Computed values

compound & symmetry & case & functional & remark & result \\
\hline
Ga4PAs3 & P-4m2 & neutral gallium on the arsenic site (site 2 of 2), 32-atom cell, from the pure elements & PET-OMat-S (machine-learned potential) & - & E_form 1.81 eV \\
ScPt2Zn(110) surface & P4/mmm & 9.3 Å film & HSEsol & - & density of electronic states g(E) within roughly 0.2 eV on either side of the Fermi level 0.247 states/eV per atom \\
PtAl3 & Pnma & (100) surface, 3.4 Å film & r2SCAN & doubtful & computed electronic band gap 0.00 eV \\
CrAu8 & I4/mmm & - & HSE06 & doubtful: it includes the strain energy of another functional's geometry & enthalpy of formation -0.06 eV per atom \\